compound, symmetry, case, method, remark, result
Sr2N2I, C2/c, "P substituting for N, 1 in 12", r2SCAN+D3(BJ), -, DOS near EF (about ±0.4 eV) 0.397 states/eV per atom
V-Zn compound V₇Zn, R3̄m, "Al_Zn, 1 in every 4 substituted", hybrid DFT (HSE06), -, DOS near EF (about ±0.4 eV) 0.758 states/eV per atom
TiSnSe2Te2, P2/m, "neutral Sn-on-Ti antisite, 24-atom cell", rVV10, -, DOS near EF (about ±0.4 eV) 0.552 states/eV per atom
Au-Cu-Zn compound Au₂Cu₃Zn₃, Pmmm, -, r2SCAN+rVV10, -, DOS near EF (about ±0.4 eV) 0.261 states/eV per atom
Sr-Pd-In-Sn compound Sr₂Pd₃InSn₄, P4̄m2, "Snᵢ⁰, calculated in a cell of 30 atoms", optB88-vdW, -, DOS near EF (about ±0.4 eV) 0.369 states/eV per atom
NbS₇SeW₃, P3m1, "S_W⁰ (site 2 of 3), calculated in a cell of 36 atoms", rev-vdW-DF2, -, DOS near EF (about ±0.4 eV) 0.280 states/eV per atom
Ir-Al compound IrAl₃, P6₃/mmc, "Sn_Ir, x_Sn = 25%", r2SCAN-L, -, DOS near EF (about ±0.4 eV) 0.209 states/eV per atom
W-Co-Ni compound WCo₂Ni, P4/mmm, "Co_W⁰, calculated in a cell of 32 atoms", AM05+SOC, -, DOS near EF (about ±0.4 eV) 0.934 states/eV per atom; net μ_spin per cell 6.1 Bohr magnetons; largest local spin magnetic moment μ_spin 1.968 Bohr magnetons; largest magnitude of the atomic orbital moment μL 0.140 Bohr magnetons
Ca₂In₇La₄SnSr₂, Cm, small pair separation, r2SCAN+SOC, -, DOS near EF (about ±0.4 eV) 0.598 states/eV per atom
TaMo3Ge7Si, Pm, "neutral Mo-on-Ge antisite (next to 4 Ge, 3 Mo and 1 Ta), 24-atom cell", DFT (r2SCAN), -, DOS near EF (about ±0.4 eV) 0.252 states/eV per atom
Hf5In, P4/mmm, "Sc substituting for Hf (site 3 of 3), 1 in 20", DFT (r2SCAN), -, DOS near EF (about ±0.4 eV) 0.973 states/eV per atom
SrCaZn₂Si₂ (strontium calcium zinc silicide), P3̄m1, "Zn_Si⁰, calculated in a cell of 24 atoms", DFT (r2SCAN), -, DOS near EF (about ±0.4 eV) 0.294 states/eV per atom
Sc6Te2Se, C2/m, -, SG4, -, DOS near EF (about ±0.4 eV) 0.892 states/eV per atom
Mn-Fe-Pt-Ni compound Mn₂FePtNi₈, Cm, -, HSE12s, "doubtful: the run may have ended in a false, metastable or unconverged electronic or spin state", DOS near EF (about ±0.4 eV) 0.178 states/eV per atom; spin polarisation near the Fermi level -1.59 %; largest local spin magnetic moment μ_spin 4.198 Bohr magnetons
ordered Ba₀.₇₅Sr₀.₂₅Au, Im3̄m, "V_Au⁰, calculated in a cell of 32 atoms", HSE12s, -, DOS near EF (about ±0.4 eV) 0.677 states/eV per atom
WRu₃Si₂ (tungsten ruthenium silicide), P4/mmm, "Nᵢ⁰, calculated in a cell of 24 atoms", hybrid DFT (HSE06), doubtful, DOS near EF (about ±0.4 eV) 0.281 states/eV per atom
BaAuZn₂Si (barium gold zinc silicide), I4mm, -, r2SCAN+SOC, -, DOS near EF (about ±0.4 eV) 0.359 states/eV per atom
Ca-La-Zn compound CaLa₂Zn, P4mm, -, DFT (PBEsol), -, DOS near EF (about ±0.4 eV) 1.134 states/eV per atom
PtNi₆Ge (platinum nickel germanide), P6̄m2, "V_Ni⁰ (site 1 of 2), calculated in a cell of 24 atoms", DFT (r2SCAN), -, DOS near EF (about ±0.4 eV) 1.045 states/eV per atom; spin polarisation near the Fermi level -55.51 %; net μ_spin per cell 10.42 Bohr magnetons; largest local spin magnetic moment μ_spin 0.668 Bohr magnetons
Fe-Co compound Fe₂Co₃, P6̄m2, "Ir_Co (site 4 of 4), x_Ir = 16.7%", OFR2, -, DOS near EF (about ±0.4 eV) 1.149 states/eV per atom; spin polarisation near the Fermi level -49.63 %; net μ_spin per cell 18.98 Bohr magnetons; largest local spin magnetic moment μ_spin 2.641 Bohr magnetons
TiMoCN, P3, -, optPBE-vdW, -, DOS near EF (about ±0.4 eV) 0.415 states/eV per atom
Cu₆CrO₈ (copper chromium oxide), Fm3̄m, "Fᵢ⁰, calculated in a cell of 30 atoms", OFR2, -, DOS near EF (about ±0.4 eV) 0.372 states/eV per atom; spin polarisation near the Fermi level -1.53 %; net μ_spin per cell 4.018 Bohr magnetons; largest local spin magnetic moment μ_spin 2.267 Bohr magnetons
Y-Co-Cu compound Y₄CoCu₃, Pmm2, "Mn_Co, 1 in every 4 substituted", DFT (PBEsol), -, DOS near EF (about ±0.4 eV) 0.897 states/eV per atom; spin polarisation near the Fermi level -11.49 %; net μ_spin per cell 3.026 Bohr magnetons; largest local spin magnetic moment μ_spin 3.008 Bohr magnetons
Y-Cu-Al compound YCu₃Al₂, Cmmm, "V_Cu⁰ (8-fold site), calculated in a cell of 36 atoms", hybrid DFT (HSE06), -, DOS near EF (about ±0.4 eV) 0.333 states/eV per atom